Calculated properties

Formula  Space group  Method  Frequency of the most intense Raman mode [cm^-1]  Percent of the area under the Raman spectrum due to the strongest band  Raman efficiency dS/dΩ of the most intense line [×10⁻⁹ per cm per sr]  Spectrally integrated Raman efficiency (all bands) [×10⁻⁹ per cm per sr]  Mean ε_∞
Ca2AlF7  Pnma  r2SCAN meta-GGA  574  16  3.3  21  2.06